{"formula": "tetragonal HfTe", "sg": "I41md", "case": "[110], [001] shear strain component = +2.25%", "xc": "DFT (r2SCAN)", "nearest-neighbor distance averaged over all atoms [angstrom]": 2.880, "shortest Te nearest-neighbour distance [angstrom]": 2.880, "distance from Te to its farthest first-shell neighbor [angstrom]": 2.902}
{"formula": "triclinic TlHGeF6", "sg": "P1", "case": "keeping the TlHSnF6 lattice", "xc": "DFT (PBEsol)", "nearest-neighbor distance averaged over all atoms [angstrom]": 1.667, "avg. NN distance at the Ge site (6 neighbors) [angstrom]": 1.844}
{"formula": "tetragonal aluminum orthophosphate (AlPO4)", "sg": "I-4", "xc": "DFT (r2SCAN)", "remark": "doubtful: two programs disagree under PBEsol", "nearest-neighbor distance averaged over all atoms [angstrom]": 1.559}
{"formula": "In6WO12", "sg": "R-3", "case": "-3.6% uniaxial strain along [0001], other dimensions held", "xc": "DFT (r2SCAN)", "nearest-neighbor distance averaged over all atoms [angstrom]": 2.011, "shortest In nearest-neighbour distance [angstrom]": 2.068, "distance from In to its farthest first-shell neighbor [angstrom]": 2.277}